Computed values

HSE06 run on one added water molecule (whole or as two hydroxyls) in amorphous In-Ga oxide (In:Ga = 3:1), at a site beside a void where it rests at charge 0 as two hydroxyls, with O bonded to In at 2.15 Å, In at 2.24 Å, In at 2.39 Å, and O bonded to In at 2.24 Å, In at 2.27 Å, Fermi level at the conduction band minimum, against water vapour (remark: a learned potential made the glass; not checked against measurements, and a related check on crystals missed; without dispersion; one site in one model) finished: defect formation energy, q = 0 = -0.59 eV
r2SCAN+rVV10//rev-vdW-DF2 run on CHCN adsorbed on Si-terminated NiSi2(111) (remark: the same calculation in rev-vdW-DF2 missed its lab check) finished: ΔEf (vs. CH4(g), NH3(g), H2(g)) = 3.96 eV
optB88-vdW//rev-vdW-DF2 run on Ta(HN(CH3)2)(N(CH3)2)4(NH2) adsorbed on N-terminated ε-TaN(10-11) (remark: the same calculation in rev-vdW-DF2 missed its lab check) finished: E_f (vs. Ta(s), CH4(g), NH3(g), H2(g)) = 4.60 eV
rev-vdW-DF2 run on Ir atom adsorbed on IrSi(011), Si-terminated, in the setting with b < a < c (remark: this method missed its lab check) finished: formation energy relative to the Ir bulk phase = 1.20 eV